Simulation summary

According to r2SCAN+rVV10, the etch step (*CH2)SiF(CH3)2 + HF(g) + H2O(g) → *CH3 + H2O(g) + SiF2(CH3)2(g) (HF breaking the last Si-C back bond, with H2O as the proton's relay) on α-cristobalite SiO2(101) surface with 4.9 single silanols/nm² (1.63 nm² cell) (remark: this method missed its lab check on barriers) has a reaction barrier measured from the adsorbed initial state of 1.90 eV, a ΔE‡ measured from the separated reactants of 0.55 eV and a backward activation energy E_a,b (adsorbed products as reference) of 2.77 eV.